Simulation summary

compound; symmetry; functional; result
ZnRh2Zr3; P4/mmm, tetragonal; r²SCAN; "real relative permittivity (n² − k²) at 633 nm -7.1; imaginary part of the dielectric function at 633 nm 20"
CH6ClNO; Pbcm; HSE06; calculated electronic band gap 6.91 eV
ZnNa2Cs2As2; R-3m, rhombohedral; r2SCAN+rVV10; "principal component of the electric field gradient at the cesium site -0.189 ×10²¹ V/m²; Cs quadrupolar asymmetry parameter η_Q 0.00; magnitude of the Cs quadrupole coupling constant 0.016 MHz; position of the highest-frequency peak in the cesium NQR spectrum 0.003 MHz; principal component of the electric field gradient at the sodium site 1.38 ×10²¹ V/m²; Na quadrupolar asymmetry parameter η_Q 0.00"
La6SiP2Se3; C2/m, monoclinic; r2SCAN+rVV10; cell volume per atom 28.4 Å^3/atom
IrPt2Ge4; C2/m; r²SCAN; "electron occupation of the 4p subshell per germanium atom 2.6; occupied Ge 4p band centre relative to E_F -4.04 eV"
Li4CrO9P2; P-1, triclinic; r2SCAN+U; saturation magnetization 0.14 T
InY3C3; Pmma, orthorhombic; r²SCAN; "colour parameter L* 67; colour parameter a* 3; yellowness (b*) -2; chroma in the CIE L*a*b* colour space 4"
AlAgAu2; P4/mmm, tetragonal; r²SCAN; "average Au Bader charge -1.10 e; average Ag Bader charge 0.18 e; average Al Bader charge 2.02 e"